compound & space group & case & theory & magnetization M [μB/atom] \\
\hline
Mn3Fe9Co4 & Pmmm & +0.75% uniaxial strain along [001] & DFT (PBE) & 2.05 \\
Hf₂O₈TiV & #3 & uniaxial strain ε = -1.2% along [010] & DFT (PBEsol) & 0.08 \\